{"compound": "BNbO4", "space_group": "I-4, no. 82", "system": "at the lattice parameters of BVO4", "method": "LDA+U", "remark": "without LO-TO splitting", "highest phonon wavenumber at q = 0 (without LO–TO splitting) [1/cm]": 1021}
{"compound": "chalcopyrite CuBSe2", "space_group": "I-42d", "system": "-1.5% biaxial strain in the (100) plane", "method": "HSE06", "remark": "without LO-TO splitting", "highest phonon wavenumber at q = 0 (without LO–TO splitting) [1/cm]": 623}
{"compound": "ordered Cs0.5Rb0.5CdAs", "space_group": "P4mm, no. 99", "method": "r2SCAN", "remark": "without LO-TO splitting", "highest phonon wavenumber at q = 0 (without LO–TO splitting) [1/cm]": 169}
{"compound": "RaAuSeF", "space_group": "P4/nmm", "system": "-1.5% biaxial strain in the (110) plane", "method": "HSE06", "remark": "without LO-TO splitting", "highest phonon wavenumber at q = 0 (without LO–TO splitting) [1/cm]": 246}
{"compound": "MgLaRh4", "space_group": "F-43m, no. 216", "method": "PET-OMAD-S (machine-learned potential)", "remark": "without LO-TO splitting", "highest phonon wavenumber at q = 0 (without LO–TO splitting) [1/cm]": 268}
{"compound": "Sr2CdBi2", "space_group": "Cmc21", "system": "on the lattice of Sr2CdSb2", "method": "HSE06", "remark": "without LO-TO splitting", "highest phonon wavenumber at q = 0 (without LO–TO splitting) [1/cm]": 151}
{"compound": "FrCs2I3Br6", "space_group": "C2/m, no. 12", "system": "at the lattice parameters of FrCs2I3Cl6", "method": "PBEsol", "remark": "without LO-TO splitting", "highest phonon wavenumber at q = 0 (without LO–TO splitting) [1/cm]": 192}
{"compound": "HfTiMoCu", "space_group": "P4mm", "method": "PET-OMat-S (machine-learned potential)", "remark": "without LO-TO splitting", "highest phonon wavenumber at q = 0 (without LO–TO splitting) [1/cm]": 268}
{"compound": "Cs2TlCl3", "space_group": "Immm", "system": "+1.5% biaxial strain in the (001) plane, other dimensions held", "method": "PBEsol", "remark": "without LO-TO splitting", "highest phonon wavenumber at q = 0 (without LO–TO splitting) [1/cm]": 124}
{"compound": "ordered Rb0.5Cs0.25K0.25AgSe", "space_group": "C2/m, no. 12", "system": "at the lattice parameters of Rb2CsKAg4Te4", "method": "PBEsol", "remark": "without LO-TO splitting", "highest phonon wavenumber at q = 0 (without LO–TO splitting) [1/cm]": 129}
{"compound": "D019 Fe3Ga", "system": "+1.6% equibiaxial strain in (10-10)", "method": "PBEsol", "remark": "without LO-TO splitting", "highest phonon wavenumber at q = 0 (without LO–TO splitting) [1/cm]": 298}
{"compound": "AgIn3As2S2", "space_group": "P-4m2, no. 115", "system": "under 3 GPa", "method": "LDA", "remark": "without LO-TO splitting", "highest phonon wavenumber at q = 0 (without LO–TO splitting) [1/cm]": 308}
{"compound": "V5Ni", "space_group": "P2/m, no. 10", "system": "+0.5% equibiaxial strain in (001)", "method": "MEAM (force field)", "remark": "without LO-TO splitting", "highest phonon wavenumber at q = 0 (without LO–TO splitting) [1/cm]": 318}
{"compound": "WMo2", "space_group": "P-1, no. 2", "system": "biaxially strained by +3% in the (010) plane, cell otherwise fixed", "method": "PET-MAD-S 1.6 (machine-learned potential)", "remark": "without LO-TO splitting", "highest phonon wavenumber at q = 0 (without LO–TO splitting) [1/cm]": 202}
{"compound": "ordered Hg0.25Zn0.75Te", "space_group": "P-43m, no. 215", "method": "HSE06", "remark": "without LO-TO splitting", "highest phonon wavenumber at q = 0 (without LO–TO splitting) [1/cm]": 172}
{"compound": "Hf2TiRu3Fe3Sn3", "space_group": "Imm2, no. 44", "method": "SevenNet-0 (machine-learned potential)", "remark": "without LO-TO splitting", "highest phonon wavenumber at q = 0 (without LO–TO splitting) [1/cm]": 218}